Simulation summary

Crystal	Space group	Method	Result
Bi2RhCa2	C2/m, No. 12	r²SCAN+rVV10	mean Bader basin volume (Ca) 15.3 Å³; mean Bader basin volume (Rh) 27.3 Å³; mean Bader basin volume (Bi) 37.5 Å³
TcFeF6	P-1, No. 2	r²SCAN+U	mean Bader basin volume (Fe) 9.5 Å³; mean Bader basin volume (Tc) 10.4 Å³; mean Bader basin volume (F) 14.2 Å³
V2W3Mo2	C2/m	r²SCAN	mean Bader basin volume (V) 10.6 Å³; mean Bader basin volume (W) 17.5 Å³; mean Bader basin volume (Mo) 15.8 Å³
thorite (thorium silicate)	-	r²SCAN	mean Bader basin volume (Th) 16.8 Å³; mean Bader basin volume (Si) 2.9 Å³; mean Bader basin volume (O) 15.3 Å³
tristrontium silicate (Sr3SiO5)	P4/ncc, No. 130	r²SCAN	mean Bader basin volume (Sr) 16.5 Å³; mean Bader basin volume (Si) 2.8 Å³; mean Bader basin volume (O) 15.7 Å³
strontium aluminum fluoride (SrAlF5)	I4/m, No. 87	r²SCAN	mean Bader basin volume (Sr) 16.9 Å³; mean Bader basin volume (Al) 3.0 Å³; mean Bader basin volume (F) 13.9 Å³
La4RuRh	P21/c	r²SCAN	mean Bader basin volume (La) 31.0 Å³; mean Bader basin volume (Ru) 35.5 Å³; mean Bader basin volume (Rh) 35.8 Å³
Cm(NO3)(OH)2	P21, No. 4	r²SCAN+rVV10	mean Bader basin volume (Cm) 16.5 Å³; mean Bader basin volume (N) 5.2 Å³; mean Bader basin volume (H) 2.0 Å³; mean Bader basin volume (O) 13.0 Å³
dicobalt germanide (Co2Ge)	Pnma, No. 62	r²SCAN	mean Bader basin volume (Co) 10.8 Å³; mean Bader basin volume (Ge) 12.5 Å³
barium trimolybdate (BaMo3O10)	P21/c, No. 14	r²SCAN	mean Bader basin volume (Ba) 24.1 Å³; mean Bader basin volume (Mo) 9.1 Å³; mean Bader basin volume (O) 14.3 Å³
EuCs2Cl4	I4/mmm, No. 139	r²SCAN+rVV10	mean Bader basin volume (Cs) 40.8 Å³; mean Bader basin volume (Eu) 19.2 Å³; mean Bader basin volume (Cl) 36.9 Å³
skutterudite Ir2Sn3Te3	R-3, No. 148	r²SCAN+rVV10	mean Bader basin volume (Sn) 22.6 Å³; mean Bader basin volume (Ir) 22.8 Å³; mean Bader basin volume (Te) 30.1 Å³
BeRb2AsH	P21/m, No. 11	r²SCAN+rVV10	mean Bader basin volume (Rb) 29.9 Å³; mean Bader basin volume (Be) 3.5 Å³; mean Bader basin volume (As) 47.8 Å³; mean Bader basin volume (H) 15.6 Å³
LaSrSi3	Cmcm, No. 63	r²SCAN	mean Bader basin volume (Sr) 20.8 Å³; mean Bader basin volume (La) 23.4 Å³; mean Bader basin volume (Si) 25.0 Å³
Zn3Cu4	I4/mmm, No. 139	r²SCAN	mean Bader basin volume (Cu) 12.2 Å³; mean Bader basin volume (Zn) 12.6 Å³
NiAgTe2	R-3m, No. 166	r²SCAN	mean Bader basin volume (Ag) 20.5 Å³; mean Bader basin volume (Ni) 12.6 Å³; mean Bader basin volume (Te) 27.1 Å³
Sn7Cu4Ca3	C2/m, No. 12	r²SCAN	mean Bader basin volume (Ca) 14.6 Å³; mean Bader basin volume (Cu) 18.6 Å³; mean Bader basin volume (Sn) 27.8 Å³
manganese(III) phosphate (MnPO4)	P-1, No. 2	r²SCAN+U	mean Bader basin volume (Mn) 9.4 Å³; mean Bader basin volume (P) 2.8 Å³; mean Bader basin volume (O) 15.3 Å³
Mg5Al(OH)13·4H2O	P1, No. 1	r²SCAN+rVV10	mean Bader basin volume (Mg) 4.6 Å³; mean Bader basin volume (Al) 3.3 Å³; mean Bader basin volume (O) 16.4 Å³; mean Bader basin volume (H) 2.2 Å³
double perovskite MgLa2GeO6	-	r²SCAN	mean Bader basin volume (La) 17.3 Å³; mean Bader basin volume (Mg) 4.3 Å³; mean Bader basin volume (Ge) 5.8 Å³; mean Bader basin volume (O) 12.1 Å³
Sr3Al2VO9	P-3m1	r²SCAN	mean Bader basin volume (Sr) 14.6 Å³; mean Bader basin volume (Al) 3.1 Å³; mean Bader basin volume (V) 6.1 Å³; mean Bader basin volume (O) 12.0 Å³
BaTiO3	C2221	r²SCAN	mean Bader basin volume (Ba) 21.4 Å³; mean Bader basin volume (Ti) 6.9 Å³; mean Bader basin volume (O) 12.8 Å³
AgBi2InS5	Cmc21	r²SCAN	mean Bader basin volume (Ag) 21.5 Å³; mean Bader basin volume (Bi) 24.4 Å³; mean Bader basin volume (In) 16.0 Å³; mean Bader basin volume (S) 26.9 Å³
PtIr3La2As4	P-4m2, No. 115	r²SCAN	mean Bader basin volume (La) 20.4 Å³; mean Bader basin volume (Ir) 20.7 Å³; mean Bader basin volume (Pt) 20.7 Å³; mean Bader basin volume (As) 16.6 Å³
BaCaGe4	Immm	r²SCAN	mean Bader basin volume (Ba) 27.7 Å³; mean Bader basin volume (Ca) 15.6 Å³; mean Bader basin volume (Ge) 28.1 Å³
YLaSi	I4/mmm, No. 139	r²SCAN	mean Bader basin volume (La) 27.5 Å³; mean Bader basin volume (Y) 21.0 Å³; mean Bader basin volume (Si) 36.5 Å³
AlIr5Y2B2	P4/mbm, No. 127	r²SCAN	mean Bader basin volume (Y) 12.2 Å³; mean Bader basin volume (Ir) 19.7 Å³; mean Bader basin volume (Al) 5.6 Å³; mean Bader basin volume (B) 6.9 Å³
Pt3Mg5	C2/m, No. 12	r²SCAN	mean Bader basin volume (Mg) 6.1 Å³; mean Bader basin volume (Pt) 36.6 Å³
Ga4B6O15	R3	r²SCAN	mean Bader basin volume (Ga) 6.8 Å³; mean Bader basin volume (B) 1.5 Å³; mean Bader basin volume (O) 14.6 Å³
KAcN4H8	C2/c, No. 15	r²SCAN	mean Bader basin volume (K) 21.5 Å³; mean Bader basin volume (Ac) 24.4 Å³; mean Bader basin volume (N) 21.5 Å³; mean Bader basin volume (H) 5.7 Å³
AlYCa2	P4mm, No. 99	r²SCAN	mean Bader basin volume (Ca) 21.0 Å³; mean Bader basin volume (Y) 40.1 Å³; mean Bader basin volume (Al) 46.8 Å³
Zn2Rh2Ba	I4/mmm, No. 139	r²SCAN	mean Bader basin volume (Ba) 24.7 Å³; mean Bader basin volume (Rh) 21.9 Å³; mean Bader basin volume (Zn) 16.5 Å³